crystal, case, theory, remark, "lg(k/s⁻¹) at 25 °C, reactant already adsorbed", "lg(k/s⁻¹) at 250 °C, reactant already adsorbed", "lg(k/s⁻¹) at 600 °C, reactant already adsorbed"
α-cristobalite SiO2(101) with 4.9 single silanols per nm², "etch step (*O)3Si(OH) + HF(g) + HF(g) → (*O)3SiF + HF(g) + H2O(g) (HF replacing OH, with a second HF as the proton's relay), 1.63 nm² cell", transition-state theory on RPBE//r2SCAN+rVV10, r2SCAN+rVV10 missed its lab check on barriers, -7.7, 0.6, 5.0